Calculations on wurtzite Zn0.67Mg0.33O doped with In (8.33% of cation sites), charge-compensated by cation vacancies (4.17% of cation sites) (stress-free, one Zn26Mg16In4O48 SQS, homogeneous ferroelectric reversal along the path through the layered-hexagonal nonpolar reference) with r²SCAN (remark: the same calculation in r2SCAN+rVV10 missed its lab check; real films switch at far lower fields) yield an intrinsic coercive field for forward switching, from the steepest slope of the energy path of 3.4 MV/cm and a theoretical intrinsic coercivity from the steepest slope of the polarization-reversal path, backward of 2.9 MV/cm.
Calculations on the polar Pca2₁ phase of HfO2 with 3.12 cat.% Ca and 6.25 cat.% Ta (stress-free boundary conditions, one quasirandom Hf29Ta2CaO64 simulation cell, whole-cell polarization switching that swaps polar and spacer layers) with r²SCAN (remark: the same calculation in r2SCAN+rVV10 missed its lab check; another path to the same state is lower; real films switch at far lower fields) yield an intrinsic coercive field for forward switching, from the steepest slope of the energy path of 14.7 MV/cm and a theoretical intrinsic coercivity from the steepest slope of the polarization-reversal path, backward of 19.1 MV/cm.
Calculations on polar orthorhombic (Pca21) HfO2 with Sc on 6.25% of the cation sites and compensating vacancies on 1.56% of the O sites ((111) film at -1% biaxial strain, one quasi-random Hf30Sc2O63 cell, uniform polarization reversal with the polar and spacer layers swapping roles) with r²SCAN (remark: the same calculation in r2SCAN+rVV10 missed its lab check; real films switch at far lower fields) yield an intrinsic coercive field for forward switching, from the steepest slope of the energy path of 15.5 MV/cm and a theoretical intrinsic coercivity from the steepest slope of the polarization-reversal path, backward of 13.7 MV/cm.
Calculations on Be-Si co-doped wurtzite AlN with 16.7% Be and 16.7% Si on the cation sites (stress-free, one Al32Be8Si8N48 SQS, homogeneous ferroelectric reversal along the path through the layered-hexagonal nonpolar reference) with r²SCAN (remark: the same calculation in r2SCAN+rVV10 missed its lab check; real films switch at far lower fields) yield an intrinsic coercive field for forward switching, from the steepest slope of the energy path of 36.1 MV/cm and a theoretical intrinsic coercivity from the steepest slope of the polarization-reversal path, backward of 36.7 MV/cm.
Calculations on ferroelectric orthorhombic (Pca2_1) Hf0.5Zr0.5O2 with 3.12% uncompensated oxygen vacancies (per O site) ((111)-oriented film at 0% epitaxial strain, biaxial, one Hf16Zr16O62 special quasirandom structure, uniform switching through the t-phase) with r²SCAN (remark: the same calculation in r2SCAN+rVV10 missed its lab check; real films switch at far lower fields) yield an intrinsic coercive field for forward switching, from the steepest slope of the energy path of 14.5 MV/cm and a theoretical intrinsic coercivity from the steepest slope of the polarization-reversal path, backward of 14.6 MV/cm.
Calculations on the polar Pca2₁ phase of Hf0.5Zr0.5O2 with 3.12 cat.% Al and 3.12 cat.% P (stress-free boundary conditions, one quasirandom Hf15Zr15AlPO64 simulation cell, whole-cell polarization switching that swaps polar and spacer layers) with r2SCAN+rVV10 (remark: this method missed its lab check; another path to the same state is lower; real films switch at far lower fields) yield an intrinsic coercive field for forward switching, from the steepest slope of the energy path of 13.9 MV/cm and a theoretical intrinsic coercivity from the steepest slope of the polarization-reversal path, backward of 31.1 MV/cm.
With LDA, we obtain for polar orthorhombic ZrO2 (space group Pca2_1) with 6.25% of the cations replaced by La and 3.12% of the anions replaced by H (zero stress, one Zr30La2O62H2 SQS supercell, coherent switching path through the t-phase) (remark: the same calculation in r2SCAN+rVV10 missed its lab check; real films switch at far lower fields) an intrinsic coercive field for forward switching, from the steepest slope of the energy path of 9.1 MV/cm and a theoretical intrinsic coercivity from the steepest slope of the polarization-reversal path, backward of 4.9 MV/cm.
Calculations on Mg-doped polar orthorhombic Hf0.25Zr0.75O2 (Pca2₁) with Mg on 3.12% of cation sites and charge-compensating vacancies on 1.56% of O sites (stress-free boundary conditions, one quasirandom Zr24Hf7MgO63 simulation cell, whole-cell polarization switching that swaps polar and spacer layers) with LDA (remark: the same calculation in r2SCAN+rVV10 missed its lab check; real films switch at far lower fields) yield an intrinsic coercive field for forward switching, from the steepest slope of the energy path of 9.6 MV/cm and a theoretical intrinsic coercivity from the steepest slope of the polarization-reversal path, backward of 7.9 MV/cm.
Calculations on Ca-substituted wurtzite ZnS (8.33% cation-site substitution) (stress-free, one Zn44Ca4S48 SQS, homogeneous ferroelectric reversal along the path through the layered-hexagonal nonpolar reference) with r²SCAN (remark: the same calculation in r2SCAN+rVV10 missed its lab check; real films switch at far lower fields) yield an intrinsic coercive field for forward switching, from the steepest slope of the energy path of 27.9 MV/cm and a theoretical intrinsic coercivity from the steepest slope of the polarization-reversal path, backward of 28.0 MV/cm.
With GGA-PBEsol, we obtain for Er-doped polar orthorhombic HfO2 (Pca2₁) with Er on 6.25% of cation sites and charge-compensating vacancies on 1.56% of O sites ((001)-oriented film at +2% epitaxial strain, biaxial, one Hf30Er2O63 special quasirandom structure, uniform switching through the Pbcm phase, oxygen ions passing through the cation planes) (remark: the same calculation in r2SCAN+rVV10 missed its lab check; real films switch at far lower fields) an intrinsic coercive field for forward switching, from the steepest slope of the energy path of 17.9 MV/cm and a theoretical intrinsic coercivity from the steepest slope of the polarization-reversal path, backward of 17.3 MV/cm.
With GGA-PBEsol, we obtain for wurtzite AlN with Mg on 16.7% of the cation sites and Zr on 16.7% of the cation sites ((0001) film at -3% biaxial strain, one quasi-random Al32Mg8Zr8N48 cell, uniform polarization reversal through the layered hexagonal structure) (remark: the same calculation in r2SCAN+rVV10 missed its lab check; real films switch at far lower fields) an intrinsic coercive field for forward switching, from the steepest slope of the energy path of 34.2 MV/cm and a theoretical intrinsic coercivity from the steepest slope of the polarization-reversal path, backward of 33.6 MV/cm.
With r²SCAN, we obtain for Mg-Ta co-doped wurtzite AlN with 25% Mg and 12.5% Ta on the cation sites (film orientation (0001), biaxial strain -3%, one Al30Mg12Ta6N48 SQS, switching path: uniform, via layered hexagonal) (remark: the same calculation in r2SCAN+rVV10 missed its lab check; real films switch at far lower fields) an intrinsic coercive field for forward switching, from the steepest slope of the energy path of 38.4 MV/cm and a theoretical intrinsic coercivity from the steepest slope of the polarization-reversal path, backward of 36.5 MV/cm.
Calculations on the polar Pca2₁ phase of HfO2 with 6.25 cat.% Mg and 12.5 cat.% Nb (stress-free boundary conditions, one quasirandom Hf26Nb4Mg2O64 simulation cell, whole-cell polarization switching that swaps polar and spacer layers) with GGA-PBEsol (remark: the same calculation in r2SCAN+rVV10 missed its lab check; real films switch at far lower fields) yield an intrinsic coercive field for forward switching, from the steepest slope of the energy path of 10.0 MV/cm and a theoretical intrinsic coercivity from the steepest slope of the polarization-reversal path, backward of 13.1 MV/cm.
With r²SCAN, we obtain for Lu-doped polar orthorhombic ZrO2 (Pca2₁) with Lu on 6.25% of cation sites and charge-compensating vacancies on 1.56% of O sites ((001)-oriented film at 0% epitaxial strain, biaxial, one Zr30Lu2O63 special quasirandom structure, uniform switching through the t-phase) (remark: the same calculation in r2SCAN+rVV10 missed its lab check; real films switch at far lower fields) an intrinsic coercive field for forward switching, from the steepest slope of the energy path of 8.0 MV/cm and a theoretical intrinsic coercivity from the steepest slope of the polarization-reversal path, backward of 6.5 MV/cm.
With GGA-PBEsol, we obtain for the polar Pca2₁ phase of HfO2 with 6.25 cat.% Ca and 12.5 cat.% Nb (stress-free boundary conditions, one quasirandom Hf26Nb4Ca2O64 simulation cell, whole-cell polarization switching that swaps polar and spacer layers) (remark: the same calculation in r2SCAN+rVV10 missed its lab check; another path to the same state is lower; real films switch at far lower fields) an intrinsic coercive field for forward switching, from the steepest slope of the energy path of 11.1 MV/cm and a theoretical intrinsic coercivity from the steepest slope of the polarization-reversal path, backward of 10.8 MV/cm.
With GGA-PBEsol, we obtain for Ca-substituted wurtzite ZnO (8.33% cation-site substitution) (film orientation (0001), biaxial strain +1%, one Zn44Ca4O48 SQS, switching path: uniform, via layered hexagonal) (remark: the same calculation in r2SCAN+rVV10 missed its lab check; real films switch at far lower fields) an intrinsic coercive field for forward switching, from the steepest slope of the energy path of 21.3 MV/cm and a theoretical intrinsic coercivity from the steepest slope of the polarization-reversal path, backward of 21.3 MV/cm.